Calculated properties

We ran DFT (PBEsol) on HfMnCoPt (No. 47) ((001) plane strained biaxially by +0.5%) and found that its maximum first-shell bond length around manganese is 2.797 angstrom and its ε_⊥ (normal to the (001) plane) is -0.547 %.

When Ir4Mn (No. 12) (at 4 GPa) is calculated with DFT (PBEsol), the maximum first-shell bond length around manganese is 2.681 angstrom and the change in cell volume is -1.173 %.

We ran DFT (PBEsol) on Mn3Co4Al (No. 65) ((001) plane strained biaxially by +0.75%) and found that its maximum first-shell bond length around manganese is 2.438 angstrom and its ε_⊥ (normal to the (001) plane) is -0.772 %.

When NaMnO2 (No. 13) (+0.75% strain applied along the [001] axis) is calculated with DFT (PBEsol), the maximum first-shell bond length around manganese is 1.919 angstrom and the average transverse strain is -0.152 %.

When MnNi10 (No. 12) (+3.6% strain applied along the [010] axis) is calculated with DFT (PBEsol), the maximum first-shell bond length around manganese is 2.499 angstrom and the average transverse strain is -1.211 %.

We ran r2SCAN meta-GGA on Ba2MnSe4 (No. 69) (-2% strain applied along the [100] axis) (remark: not the ground state) and found that its maximum first-shell bond length around manganese is 2.590 angstrom and its average transverse strain is 0.515 %.

When Mn4P3 (No. 12) (at 3 GPa) is calculated with r2SCAN meta-GGA, the maximum first-shell bond length around manganese is 2.559 angstrom and the change in cell volume is -6.071 %.

We ran DFT (PBEsol) on Mn2AlB2 MAB phase (-2% strain applied along the [001] axis) and found that its maximum first-shell bond length around manganese is 2.149 angstrom and its average transverse strain is 0.338 %.